DFT results

disordered RuO2 layer on Ru(0001), with 3.8 OH per nm² (a model of ruthenium's native oxide), reaction Ru(EtCp)2 → C14H17Ru* + H* (by C-H scission, and then H2O leaves to the gas; Ru(EtCp)2 = bis(ethylcyclopentadienyl)ruthenium) at a full inhibitor layer of pyridine (bound by pyridine → pyridine*; 1.9 per nm²), 1.57 nm² cell, gas at 10 Pa
functional: transition-state theory on optB88-vdW//r²SCAN+rVV10
remark: not checked against measurements; its electronic state is in doubt; one patch of a glass that a learned potential made; the reference layer relaxed to a lower form; with estimated vibrations
log₁₀ of the net reaction rate per surface site (s⁻¹) at 150 °C, side reactions ignored: -3.8
log₁₀ of the net reaction rate per surface site (s⁻¹) at 250 °C, side reactions ignored: -2.4
log₁₀ of the net reaction rate per surface site (s⁻¹) at 350 °C, side reactions ignored: -2.2

a-Al2O3 with a surface OH coverage of 7.2 per nm², reaction O-[C3H9Si]* + MoO2(acac)2 → O-MoO(acac)2(O[C3H9Si])* (MoO2(acac)2 = bis(acetylacetonato)dioxomolybdenum) at a full inhibitor layer of (dimethylamino)trimethylsilane (bound by SiMe3(NMe2) + H* → SiC3H9* + C2H7N; 2.7 per nm²), less one molecule per cell,, 1.11 nm² supercell
functional: optB88-vdW//r²SCAN+rVV10
remark: not checked against measurements; an unconfirmed saddle; one patch of a glass that a learned potential made; the slab has a lower form
ΔE‡ relative to the separated reactants: 0.68 eV

clean amorphous HfO2, reaction Mo(PhEt)2 → Mo(PhEt)* + PhEt (Mo(PhEt)2 = bis(ethylbenzene)molybdenum), 1.19 nm² supercell
functional: ωB97M-V//r²SCAN+rVV10
remark: r2SCAN+rVV10 missed its lab check on barriers; a higher saddle may lie on the way; a lower path may exist; an unconfirmed saddle; crowded by its periodic images; one patch of a glass that a learned potential made
ΔE‡ (from the adsorbed state): 1.99 eV

bare Cu(111) slab, reaction Ru(chd)(CO)3 → Ru(chd)(CO)2* + CO* (Ru(chd)(CO)3 = tricarbonyl(1,3-cyclohexadiene)ruthenium), in-plane cell area 0.88 nm², pressure of the gas 10 Pa
functional: transition-state theory on r²SCAN+rVV10
remark: this method missed its lab check on sticking probabilities; a lower, reacted state exists; the product can fall back, so it assumes a further step that takes 1 s
log₁₀ of the net reaction rate per surface site (s⁻¹) at 250 °C, side reactions ignored: 2.8
log₁₀ of the net reaction rate per surface site (s⁻¹) at 350 °C, side reactions ignored: 0.1
log₁₀ of the net reaction rate per surface site (s⁻¹) at 450 °C, side reactions ignored: -1.9